Simulation summary

| Crystal | Space group | Case | Method | Remark | Result |
|---|---|---|---|---|---|
| ZnInGaO4 | R3m | Ag on Zn's site, ordered model, charge +1, no free-carrier scattering, 1e20 defects/cm³, averaged over directions | HSE06 (partly with r2SCAN force constants) + T-matrix and Boltzmann transport | the same calculation in r2SCAN missed its lab check on dopants that give free carriers; the defect's scattering is probably a little low; the real, disordered material conducts heat much less well | κ_lat at 300 K with the defect modeled as a pure force-constant perturbation 19.2 W m⁻¹ K⁻¹ |
| ZnTe | F-43m | Si on Te's site, charge -2, no free-carrier scattering, 1e20 defects/cm³ | HSE06 (partly with r2SCAN force constants) + T-matrix and Boltzmann transport | the same calculation in r2SCAN missed its lab check on dopants that give free carriers; the defect's scattering is probably a little low; the change in the bonds probably reaches beyond the atoms calculated | κ_lat at 300 K with the defect modeled as a pure force-constant perturbation 14.5 W m⁻¹ K⁻¹ |
| zinc-blende aluminum arsenide | - | Ni_{Al} center, neutral charge state, spin moment 3 μ_B, defect density 1×10²⁰ cm⁻³ | r2SCAN + T-matrix and Boltzmann transport | this method missed its lab check; leaves out scattering by the defect's spin or reorientation | phonon thermal conductivity at 300 K with the defect's mass mismatch but unchanged force constants 72.7 W m⁻¹ K⁻¹; κ_lat at 300 K with the defect modeled as a pure force-constant perturbation 75.6 W m⁻¹ K⁻¹ |
| β-gallium oxide | - | Au_{Ga} center, octahedral Ga site, neutral charge state, defect concentration 1 × 10²⁰ cm⁻³, directionally averaged | HSE06 (partly with r2SCAN force constants) + T-matrix and Boltzmann transport | the same calculation in r2SCAN missed its lab check | phonon thermal conductivity at 300 K with the defect's mass mismatch but unchanged force constants 13.6 W m⁻¹ K⁻¹; κ_lat at 300 K with the defect modeled as a pure force-constant perturbation 14.9 W m⁻¹ K⁻¹ |
| zinc-blende ZnSe | F-43m | Sb_{Se} center, defect charge -1, concentration 1e20 cm⁻³, carrier-phonon scattering not included | PBEsol (partly with r2SCAN force constants) + T-matrix and Boltzmann transport | the same calculation in r2SCAN missed its lab check on dopants that give free carriers; the change in the bonds probably reaches beyond the atoms calculated | phonon thermal conductivity at 300 K with the defect's mass mismatch but unchanged force constants 17.3 W m⁻¹ K⁻¹ |
| tetragonal rutile tin dioxide | - | Mg_{Sn} center, q = -1, spin 1/2, defects at 1×10²⁶ m⁻³, phonon-electron scattering omitted, mean over crystal directions | HSE06 (partly with r2SCAN force constants) + T-matrix and Boltzmann transport | the same calculation in r2SCAN missed its lab check on dopants that give free carriers; leaves out scattering by the defect's spin or reorientation; the change in the bonds probably reaches beyond the atoms calculated | phonon thermal conductivity at 300 K with the defect's mass mismatch but unchanged force constants 41.2 W m⁻¹ K⁻¹ |
| zinc-blende indium arsenide | - | Zn_{i} center, +2 charge state, excluding phonon scattering by free carriers | HSE06 (partly with r2SCAN force constants) + T-matrix and Boltzmann transport | the same calculation in r2SCAN missed its lab check on dopants that give free carriers; the defect's scattering is probably a little low | lattice thermal conductivity κ_L (300 K, 1e17 defects/cm³) 27.2 W m⁻¹ K⁻¹; κ_ph (T = 300 K, n_def = 1 × 10¹⁸ cm⁻³) 26.9 W m⁻¹ K⁻¹; k_L (300 K, defect conc. 1e19 cm⁻³) 24.5 W m⁻¹ K⁻¹; lattice thermal conductivity κ_L (300 K, 1e20 defects/cm³) 16.4 W m⁻¹ K⁻¹; phonon heat conductivity for 1 × 10²¹ defects per cubic centimeter at 300 K 7.87 W m⁻¹ K⁻¹ |
| zinc-blende boron nitride | - | Fe_{i} center, +1 charge state with 1 unpaired e⁻, excluding scattering by free carriers | r2SCAN + T-matrix and Boltzmann transport | this method missed its lab check on dopants that give free carriers; the defect's scattering is probably a little low; leaves out scattering by the defect's spin or reorientation; rough, as an atom is too loosely held to be harmonic | lattice thermal conductivity κ_L (300 K, 1e17 defects/cm³) 805 W m⁻¹ K⁻¹; κ_ph (T = 300 K, n_def = 1 × 10¹⁸ cm⁻³) 735 W m⁻¹ K⁻¹; k_L (300 K, defect conc. 1e19 cm⁻³) 474 W m⁻¹ K⁻¹; lattice thermal conductivity κ_L (300 K, 1e20 defects/cm³) 146 W m⁻¹ K⁻¹ |
| zinc-blende Ge0.5Si0.5 | - | S_{Ge} center, ordered approximant, 1×10²⁶ neutral defects/m³ | HSE06 (partly with r2SCAN force constants) + T-matrix and Boltzmann transport | the same calculation in r2SCAN missed its lab check; rough, as its electronic state depends on the k-points; the real, disordered material conducts heat much less well; rough, as a distortion around the defect is nearly unstable; the force constants are rough | phonon thermal conductivity at 300 K with the defect's mass mismatch but unchanged force constants 99.6 W m⁻¹ K⁻¹; κ_lat at 300 K with the defect modeled as a pure force-constant perturbation 23.2 W m⁻¹ K⁻¹ |
| cubic indium phosphide | F-43m | Cl_{P} center, neutral, off-site Cl, vacancy–interstitial-like, defect concentration 1×10²⁰ cm⁻³ | r2SCAN + T-matrix and Boltzmann transport | this method missed its lab check; rough, as an atom is too loosely held to be harmonic | lattice contribution to thermal conductivity at 300 K including boundary scattering with L_b = 20 nm 3.02 W m⁻¹ K⁻¹; lattice contribution to thermal conductivity at 300 K including boundary scattering with L_b = 100 nm 5.21 W m⁻¹ K⁻¹; lattice contribution to thermal conductivity at 300 K including boundary scattering with L_b = 1000 nm 7.72 W m⁻¹ K⁻¹ |
| beta-Si3N4 | P63/m | As on Si's site, charge -3, As relaxed off the site, like an interstitial beside a vacancy, no free-carrier scattering, 1e20 defects/cm³ | PBEsol (partly with r2SCAN force constants) + T-matrix and Boltzmann transport | the same calculation in r2SCAN missed its lab check on dopants that give free carriers; the defect's scattering is probably a little low; this method makes the pure crystal's conductivity far too high | phonon thermal conductivity normal to the c-axis at 300 K 40.6 W m⁻¹ K⁻¹; κ_ph(300 K) along c 64.5 W m⁻¹ K⁻¹ |
| diamond cubic silicon | - | Rh_{Si} center, uncharged, spin magnetic moment 1 μ_B | r2SCAN + T-matrix and Boltzmann transport | this method missed its lab check; leaves out scattering by the defect's spin or reorientation; rough, as it's largely extrapolated to long waves; rough, as its electronic state depends on the k-points | phonon heat conductivity for 1 × 10²¹ defects per cubic centimeter at 300 K 13.5 W m⁻¹ K⁻¹ |
| wurtzite ZnO | P63mc | Mn on Zn's site, charge +1, 4 unpaired electrons, no free-carrier scattering, 1e20 defects/cm³, averaged over directions | HSE06 (partly with r2SCAN force constants) + T-matrix and Boltzmann transport | the same calculation in r2SCAN missed its lab check on dopants that give free carriers; leaves out scattering by the defect's spin or reorientation; from a small supercell, whose images affect the defect strongly | phonon thermal conductivity at 300 K with the defect's mass mismatch but unchanged force constants 53.7 W m⁻¹ K⁻¹ |
| 4H-silicon carbide | P63mc | Ga_{C} center, 4H, 1×10²⁰ cm⁻³ neutral defects on hexagonal carbon sites, each with 1 unpaired electron, isotropic average | PBEsol (partly with r2SCAN force constants) + T-matrix and Boltzmann transport | the same calculation in r2SCAN missed its lab check; leaves out scattering by the defect's spin or reorientation; rough, as its electronic state depends on the k-points; sensitive to a small gap between the defect's levels | phonon thermal conductivity at 300 K with the defect's mass mismatch but unchanged force constants 198 W m⁻¹ K⁻¹; κ_lat at 300 K with the defect modeled as a pure force-constant perturbation 149 W m⁻¹ K⁻¹ |
| monoclinic HfO2 | P21/c | interstitial P, charge +3, no free-carrier scattering, 1e20 defects/cm³, axes a < b < c | HSE06 (partly with r2SCAN force constants) + T-matrix and Boltzmann transport | the same calculation in r2SCAN missed its lab check on dopants that give free carriers; the defect's scattering is probably a little low; the host's anharmonic force constants fit less well than usual | a-axis phonon thermal conductivity at 300 K 9.96 W m⁻¹ K⁻¹; lattice thermal conductivity along the b axis at 300 K 10.4 W m⁻¹ K⁻¹; lattice thermal conductivity perpendicular to the ab plane at 300 K 8.61 W m⁻¹ K⁻¹ |
| 2H-aluminum nitride | - | Ag_{Al} center, charge state +1, 3 unpaired electrons, free-carrier scattering neglected, directionally averaged | PBEsol (partly with r2SCAN force constants) + T-matrix and Boltzmann transport | the same calculation in r2SCAN missed its lab check on dopants that give free carriers; the defect's scattering is probably a little low; leaves out scattering by the defect's spin or reorientation; from a small supercell, whose images affect the defect strongly | lattice thermal conductivity κ_L (300 K, 1e17 defects/cm³) 310 W m⁻¹ K⁻¹; κ_ph (T = 300 K, n_def = 1 × 10¹⁸ cm⁻³) 294 W m⁻¹ K⁻¹; k_L (300 K, defect conc. 1e19 cm⁻³) 236 W m⁻¹ K⁻¹; lattice thermal conductivity κ_L (300 K, 1e20 defects/cm³) 113 W m⁻¹ K⁻¹; phonon heat conductivity for 1 × 10²¹ defects per cubic centimeter at 300 K 31.3 W m⁻¹ K⁻¹ |
| cubic aluminum phosphide | - | H_{i} center, defect charge -1, concentration 1e20 cm⁻³, carrier-phonon scattering not included | HSE06 (partly with r2SCAN force constants) + T-matrix and Boltzmann transport | the same calculation in r2SCAN missed its lab check on dopants that give free carriers; the defect's scattering is probably a little low; rough, as an atom is too loosely held to be harmonic | lattice contribution to thermal conductivity at 300 K including boundary scattering with L_b = 20 nm 11.0 W m⁻¹ K⁻¹; lattice contribution to thermal conductivity at 300 K including boundary scattering with L_b = 100 nm 21.8 W m⁻¹ K⁻¹; lattice contribution to thermal conductivity at 300 K including boundary scattering with L_b = 1000 nm 33.0 W m⁻¹ K⁻¹ |
| diamond-cubic germanium | - | Ir_{Ge} center, -1 charge state, excluding phonon scattering by free carriers | HSE06 (partly with r2SCAN force constants) + T-matrix and Boltzmann transport | the same calculation in r2SCAN missed its lab check on dopants that give free carriers; rough, as its electronic state depends on the k-points; rough, as an atom is too loosely held to be harmonic; the force constants are rough | lattice thermal conductivity κ_L (300 K, 1e17 defects/cm³) 63.7 W m⁻¹ K⁻¹; κ_ph (T = 300 K, n_def = 1 × 10¹⁸ cm⁻³) 56.6 W m⁻¹ K⁻¹; k_L (300 K, defect conc. 1e19 cm⁻³) 41.3 W m⁻¹ K⁻¹; lattice thermal conductivity κ_L (300 K, 1e20 defects/cm³) 17.8 W m⁻¹ K⁻¹; phonon heat conductivity for 1 × 10²¹ defects per cubic centimeter at 300 K 3.97 W m⁻¹ K⁻¹ |
| wurtzite gallium nitride | - | Ta_{i} center, defect charge +3, concentration 1e20 cm⁻³, carrier-phonon scattering not included | HSE06 (partly with r2SCAN force constants) + T-matrix and Boltzmann transport | the same calculation in r2SCAN missed its lab check on dopants that give free carriers; the defect's scattering is probably a little low; rough, as a distortion around the defect is nearly unstable | phonon thermal conductivity normal to the c-axis at 300 K 45.7 W m⁻¹ K⁻¹; κ_ph(300 K) along c 38.4 W m⁻¹ K⁻¹ |
| C | Fd-3m | Te on C's site, charge +1, 1 unpaired electron, no free-carrier scattering, 1e20 defects/cm³ | PBEsol (partly with r2SCAN force constants) + T-matrix and Boltzmann transport | the same calculation in r2SCAN missed its lab check on dopants that give free carriers; leaves out scattering by the defect's spin or reorientation; from a small supercell, whose images affect the defect strongly | phonon thermal conductivity at 300 K with the defect's mass mismatch but unchanged force constants 521 W m⁻¹ K⁻¹; κ_lat at 300 K with the defect modeled as a pure force-constant perturbation 460 W m⁻¹ K⁻¹ |